Computed values

isotropic Eliashberg theory in r2SCAN run on InHf₂C MAX phase (space group P6₃/mmc, hexagonal) finished: superconducting temperature by isotropic Eliashberg theory = 0.0 K
isotropic Eliashberg theory in r2SCAN run on MoTa₂ (space group I4/mmm, tetragonal) finished: superconducting temperature by isotropic Eliashberg theory = 3.4 K
isotropic Eliashberg theory in r2SCAN run on Ru₂ZrSc (space group Fm3̄m, cubic) finished: superconducting temperature by isotropic Eliashberg theory = 0.0 K
isotropic Eliashberg theory in r2SCAN run on AlV₄C₃ MAX phase finished: superconducting temperature by isotropic Eliashberg theory = 0.0 K
isotropic Eliashberg theory in PBEsol run on PdCaSi (space group P2₁/c, monoclinic) finished: superconducting temperature by isotropic Eliashberg theory = 0.6 K
isotropic Eliashberg theory in r2SCAN run on Zn₃Ni₂Ti₃ (space group R3̄m, rhombohedral), spin-orbit: if heavy finished: superconducting temperature by isotropic Eliashberg theory = 0.0 K
isotropic Eliashberg theory in PBEsol run on B1 YSe finished: superconducting temperature by isotropic Eliashberg theory = 3.7 K [experiment: superconducting temperature 2.5 K (NaCl type)]
isotropic Eliashberg theory in PBEsol run on NbSiAs (space group P4/nmm) finished: superconducting temperature by isotropic Eliashberg theory = 0.0 K [experiment: superconducting temperature 8.2 K (PbFCl type)]
isotropic Eliashberg theory in r2SCAN run on Sc4TiN5 (space group I4/m), spin-orbit: if heavy finished: superconducting temperature by isotropic Eliashberg theory = 0.1 K
isotropic Eliashberg theory in PBEsol run on NaCl-type DySe finished: superconducting temperature by isotropic Eliashberg theory = 3.1 K
isotropic Eliashberg theory in r2SCAN run on CoNdSi₂ (space group Cmcm, orthorhombic) finished: superconducting temperature by isotropic Eliashberg theory = 2.4 K
isotropic Eliashberg theory in r2SCAN run on Ir₄CaSi₃ (space group P4/mmm, tetragonal) finished: superconducting temperature by isotropic Eliashberg theory = 0.0 K
isotropic Eliashberg theory in PBEsol run on ScTi3N4 (space group Cmmm) finished: superconducting temperature by isotropic Eliashberg theory = 4.8 K
isotropic Eliashberg theory in r2SCAN run on Y4ThAs5 (space group Immm) finished: superconducting temperature by isotropic Eliashberg theory = 0.0 K
isotropic Eliashberg theory in r2SCAN run on SnIn₂HgAu₂ (space group R3m, rhombohedral) finished: superconducting temperature by isotropic Eliashberg theory = 0.9 K
isotropic Eliashberg theory in PBEsol run on Sc₈C₂N₃ (space group C2/m, monoclinic) finished: superconducting temperature by isotropic Eliashberg theory = 3.4 K